Computed values

amorphous InGaZnO4 of low density (5.53 g/cm³), Ga atom (bonded to 4 O; to 5 O without the defect; 2.44 Å from the defect) at an O vacancy holding one H (charge +1; as H on metal; the missing O was bonded to 3 Ga and 1 Zn; nearest metals Ga at 2.1 Å, Zn at 2.2 Å, Ga at 2.4 Å, Ga at 2.5 Å and Ga at 3.1 Å)
functional: r²SCAN
remark: such values missed their lab check; a learned potential made the glass; the structure isn't a minimum in HSE06
⁷¹Ga quadrupole coupling constant (C_Q): -16.1 MHz
asymmetry ηQ of the quadrupole coupling tensor: 0.77